Compound	Case	Theory	Remark	ΔIP vs. bare film (bulk VBM reference, mean of both surfaces) [eV]
slab model of the tetragonal HfO2 (110) surface (P42/nmc, free-standing, 6 cation layers)	indices for (a, b, c) = (3.6, 3.6, 5.2) Å, 2 H2O(ads) per 26 Å² on each side	HSE06 on r2SCAN+rVV10 geometries	not checked against measurements; it may have no barrier to the lower form; the bare film was held to its symmetry; sensitive to the arrangement of H; only metastable	-2.39
a free-standing (010) film of 6 cation layers cut from monoclinic (P21/c) Hf0.5Zr0.5O2	Hf and Zr in alternate planes, with 1 HF taken up on each face per 27 Å² cell	one-shot HSE06 on r2SCAN+rVV10 orbitals and geometries	not checked against measurements; sensitive to the arrangement of H	-0.32
polar o-phase (Pca21) ZrO2 (111) film with 5 layers of metal ions and vacuum on both sides	in-plane lattice biaxially strained by +3%, c is the polar axis, negative face decorated with H⁺ and positive face with OH⁻, each at 1 per 49 Å²	one-shot HSE06 on r2SCAN+rVV10 orbitals and geometries	not checked against measurements; sensitive to the arrangement of H	-0.37